Formula  Space group  Theory  Result
HfZrP2  P63mc  r2SCAN  magnitude of the Zr quadrupole coupling constant 13.6 MHz; highest-frequency Zr NQR line 4.08 MHz
VAsTe4  C2/m  r²SCAN+rVV10  magnitude of the As quadrupole coupling constant 41.8 MHz; highest-frequency As NQR line 23.5 MHz
CoNiPd4  Cmmm  r2SCAN  magnitude of the Ni quadrupole coupling constant 13.9 MHz; highest-frequency Ni NQR line 7.67 MHz
Cs1 Er1 S2  R3̄m  r²SCAN+rVV10  magnitude of the S quadrupole coupling constant 0.547 MHz; highest-frequency S NQR line 0.274 MHz